Calculated properties

V7Ni (I4/mmm); DFT-r2SCAN; ρ_calc 6.726 g/cc; mean distance to the closest neighbouring atom 2.530 angstrom; length of lattice vector a 4.162 angstrom; lattice parameter c 11.84 angstrom; avg. NN distance at the Ni site (8 neighbors) 2.557 angstrom
Ta2TiMo9 (Immm); DFT-r2SCAN; ρ_calc 11.04 g/cc; mean distance to the closest neighbouring atom 2.720 angstrom; length of lattice vector a 4.475 angstrom; b 8.989 angstrom; lattice parameter c 9.518 angstrom; avg. NN distance at the Ta site (14 neighbors) 2.933 angstrom
Fe2CoNi (P4/mmm); DFT-PBEsol; ρ_calc 8.828 g/cc; mean distance to the closest neighbouring atom 2.462 angstrom; length of lattice vector a 3.563 angstrom; lattice parameter c 3.397 angstrom; avg. NN distance at the Co site (12 neighbors) 2.481 angstrom
AlZr5C6 (C2/m); DFT-r2SCAN; ρ_calc 6.059 g/cc; mean distance to the closest neighbouring atom 2.321 angstrom; length of lattice vector a 5.725 angstrom; b 9.891 angstrom; lattice parameter c 5.707 angstrom; conventional-cell β 109.7 °
Zr5IrGa2 (I4/mmm); DFT-r2SCAN; ρ_calc 8.530 g/cc; mean distance to the closest neighbouring atom 2.897 angstrom; length of lattice vector a 4.891 angstrom; lattice parameter c 12.82 angstrom; avg. NN distance at the Zr site (14 neighbors) 3.114 angstrom
Yb4Sb2O (I4/mmm); DFT-HSE06; ρ_calc 9.154 g/cc; mean distance to the closest neighbouring atom 2.650 angstrom; length of lattice vector a 4.634 angstrom; lattice parameter c 16.08 angstrom; avg. NN distance at the Sb site (9 neighbors) 3.253 angstrom
MoCo3 (Pmmn); DFT-PBEsol; ρ_calc 10.18 g/cc; mean distance to the closest neighbouring atom 2.470 angstrom; length of lattice vector a 4.022 angstrom; b 5.040 angstrom; lattice parameter c 4.391 angstrom; avg. NN distance at the Co site (12 neighbors) 2.504 angstrom
AuAg (Pm-3m); DFT-PBEsol; ρ_calc 14.98 g/cc; mean distance to the closest neighbouring atom 2.800 angstrom; length of lattice vector a 3.233 angstrom; smallest separation between any gold atom and another atom 2.800 angstrom
Y3AgO (P4/mbm); DFT-r2SCAN; ρ_calc 6.094 g/cc; mean distance to the closest neighbouring atom 2.531 angstrom; length of lattice vector a 6.614 angstrom; lattice parameter c 4.866 angstrom; avg. NN distance at the Ag site (8 neighbors) 3.183 angstrom
Co3Pd2Si5 (P4/mmm); DFT-r2SCAN; ρ_calc 7.486 g/cc; mean distance to the closest neighbouring atom 2.456 angstrom; length of lattice vector a 2.788 angstrom; lattice parameter c 15.12 angstrom; avg. NN distance at the Pd site (8 neighbors) 2.647 angstrom
SnPb4S3Se2 (I4/mmm); DFT-HSE06; ρ_calc 7.291 g/cc; mean distance to the closest neighbouring atom 2.950 angstrom; length of lattice vector a 4.266 angstrom; lattice parameter c 30.08 angstrom; avg. NN distance at the Sn site (2 neighbors) 2.898 angstrom
Pd2S3 (R-3m); r2SCAN+rVV10; ρ_calc 5.920 g/cc; mean distance to the closest neighbouring atom 2.363 angstrom; length of lattice vector a 3.574 angstrom; lattice parameter c 47.01 angstrom; avg. NN distance at the S site (3 neighbors) 2.369 angstrom